Calculated properties

HgF2 in Fm-3m by optB86b-vdW → ρ_calc 9.11 g cm⁻³, energy above the lowest-energy combination of other phases -189 meV/atom
PdNa2TeSe in Cmc21 by r²SCAN → ρ_calc 4.80 g cm⁻³, energy above the lowest-energy combination of other phases 28 meV/atom, crystal binding energy relative to isolated atoms 3.08 eV per atom
In2MgCl4 in Fd-3m by r²SCAN → ρ_calc 2.97 g cm⁻³, energy above the lowest-energy combination of other phases 90 meV/atom, crystal binding energy relative to isolated atoms 3.07 eV per atom
InNaTe2 in I4/mcm by r2SCAN+rVV10 → ρ_calc 5.29 g cm⁻³, energy above the lowest-energy combination of other phases -20 meV/atom, crystal binding energy relative to isolated atoms 2.93 eV per atom
Li8Zn5Si3 in R3m by r2SCAN+rVV10 → ρ_calc 3.36 g cm⁻³, crystal binding energy relative to isolated atoms 2.48 eV per atom, DOS(EF) 0.262 per eV per atom
Cu2YLiSb2 in P-3m1 by r²SCAN → ρ_calc 6.61 g cm⁻³, energy above the lowest-energy combination of other phases 21 meV/atom, crystal binding energy relative to isolated atoms 3.72 eV per atom, DOS(EF) 0.08 per eV per atom
BiCsO2 in C2/c by r²SCAN → ρ_calc 6.32 g cm⁻³, crystal binding energy relative to isolated atoms 3.62 eV per atom
BaCaGe in Pnma by r²SCAN → ρ_calc 4.15 g cm⁻³, energy above the lowest-energy combination of other phases -36 meV/atom, crystal binding energy relative to isolated atoms 3.38 eV per atom
Ga4Ni5Nb in P4/nmm by r²SCAN → ρ_calc 8.90 g cm⁻³, energy above the lowest-energy combination of other phases 54 meV/atom, crystal binding energy relative to isolated atoms 4.45 eV per atom, DOS(EF) 0.52 per eV per atom
In2Ru2AcB in P4/mmm by r²SCAN → ρ_calc 9.54 g cm⁻³, energy above the lowest-energy combination of other phases 37 meV/atom, crystal binding energy relative to isolated atoms 4.94 eV per atom, DOS(EF) 0.26 per eV per atom
zinc-blende ZnTe by r2SCAN+rVV10 → ρ_calc 5.70 g cm⁻³, energy above the lowest-energy combination of other phases -363 meV/atom, crystal binding energy relative to isolated atoms 2.63 eV per atom; vs experiment: density 5.72 g/cm³ (zincblende, 300 K), cohesive energy 2.28 eV per atom (heats of formation)
K4SeS in R-3m by r²SCAN → ρ_calc 2.07 g cm⁻³, energy above the lowest-energy combination of other phases 3 meV/atom, crystal binding energy relative to isolated atoms 2.76 eV per atom
In3Li2 in P4/nmm by r²SCAN → ρ_calc 5.66 g cm⁻³, energy above the lowest-energy combination of other phases 44 meV/atom, crystal binding energy relative to isolated atoms 2.35 eV per atom, DOS(EF) 0.36 per eV per atom
Ti2Na12SiS12 in P-421c by LDA → ρ_calc 2.29 g cm⁻³
CsSiBr3 in R3m by r2SCAN+rVV10 → ρ_calc 3.87 g cm⁻³, energy above the lowest-energy combination of other phases 139 meV/atom, crystal binding energy relative to isolated atoms 3.14 eV per atom
BaRaSb in I4/mmm by r2SCAN+rVV10 → ρ_calc 6.01 g cm⁻³, energy above the lowest-energy combination of other phases 31 meV/atom, crystal binding energy relative to isolated atoms 3.27 eV per atom, DOS(EF) 0.42 per eV per atom